We ran r2SCAN + dilute-defect thermodynamics on an aluminum-on-lutetium antisite defect in Al3Lu (Pm-3m) (remark: not checked against measurements) and found that its effective energy of formation of the defect at low temperature, stoichiometric crystal is 1.73 eV.
When a vacant silicon site in Ti5Si3 (pentatitanium trisilicide) (P6_3/mcm) is calculated with RPBE + dilute-defect thermodynamics (remark: not checked against measurements; it's magnetic in only some functionals), the effective energy of formation of the defect at low temperature, stoichiometric crystal is 1.98 eV.
We ran RPBE + dilute-defect thermodynamics on a hafnium-on-aluminum antisite defect in Al3Hf (I4/mmm) (the 2b Al site, D022 structure) (remark: not checked against measurements) and found that its effective energy of formation of the defect at low temperature, stoichiometric crystal is 0.98 eV.
We ran r2SCAN + dilute-defect thermodynamics on a vacant aluminum site in Ni5Al3 (Cmmm) (the 4j Al site, with the a axis shorter than b) (remark: not checked against measurements) and found that its effective energy of formation of the defect at low temperature, stoichiometric crystal is 1.95 eV.